Calculated properties

optB88-vdW predicts that MoSi2-type PdTi$_{2}$ [I4/mmm] has a ΔH$_{f}$ of -0.48 eV/atom.